Calculated properties

| Compound | Case | Method | Remark | Result |
|---|---|---|---|---|
| the Σ39 (752)[-111] symmetric tilt grain boundary in fcc Al | - | PBEsol | not checked against measurements; the work of separation may be too high | work of separation 1.76 J/m^2 |
| Σ5 (430)/(100)[001] asymmetric tilt grain boundary in bcc Nb | - | r2SCAN | not checked against measurements; may depend on the cell's size | work of separation 3.56 J/m^2 |
| Σ3 (774)/(558) [1-10] asymmetric tilt GB in bcc W | - | r2SCAN | not checked against measurements | work of separation 5.25 J/m^2 |
| Σ83 (735)[11-2] symmetric tilt grain boundary in fluorite CoSi2 | - | PBEsol | not checked against measurements; may include another fault beside the boundary; a lower structure may exist; may depend on the cell's size | work of separation 3.06 J/m^2 |
| Σ5 (210)[001] symmetric tilt grain boundary in CsCl-type RhAl | - | PBEsol | not checked against measurements | work of separation 3.28 J/m^2 |
| [1-100](11-21) STGB of hcp Os | - | PBEsol | not checked against measurements | work of separation 7.61 J/m^2 |
| Σ9 (111)/(-1-15)[1-10] asymmetric tilt grain boundary in rock-salt HfN | - | r2SCAN | not checked against measurements; a lower structure may exist | work of separation 3.01 J/m^2 |
| the Σ97 (978)[11-2] symmetric tilt grain boundary in bcc Mo | - | PBEsol | not checked against measurements | work of separation 4.70 J/m^2 |
| Σ5 (210)[001] symmetric tilt grain boundary in bcc Ta | - | PBEsol | not checked against measurements; the cut leaves faces that lie above the crystal's plain ones; may depend on the cell's size | work of separation 4.64 J/m^2 |
| twin boundary on the (314) plane in C11b MoSi2 | - | r2SCAN | not checked against measurements | work of separation 2.91 J/m^2 |
| O-decorated interface (15.5 O/nm²) between two (110)-oriented C11b WSi2 crystals | stack order bottom → top, close-packed rows ∥ | r2SCAN | this method missed its lab check; an idealized interface; the parted faces rebuild; a lower structure may exist | minimum work of separation 1.75 J/m^2 |
| Σ3 [1-10]((7 7 -11)/(-5 -5 13)) asymmetric tilt GB of fcc Ir | - | PBEsol | not checked against measurements | work of separation 5.00 J/m^2 |
| bcc Mo(110) / 7.2 N atoms per nm² / hcp Ru(0001) junction | stacking from bottom to top, 14:15 coincidence cell, strain ≤ 1.4%, close-packed rows rotated by 11° from one crystal to the next | PBEsol | the same calculation in r2SCAN missed its lab check; an idealized interface; the parted faces rebuild | minimum work of separation 4.34 J/m^2 |
| (411) twin boundary in rutile TiO2 | - | r2SCAN | not checked against measurements; may depend on the cell's size; a lower structure may exist; the cut leaves faces that lie above the crystal's plain ones; the boundary is a wide layer | work of separation 1.53 J/m^2 |
| the Σ13 (320)[001] symmetric tilt grain boundary in rock-salt TiC | - | RPBE | not checked against measurements | work of separation 2.28 J/m^2 |
| the Σ19 (116)[1-10] symmetric tilt grain boundary in rock-salt TiN | - | PBEsol | not checked against measurements | work of separation 1.78 J/m^2 |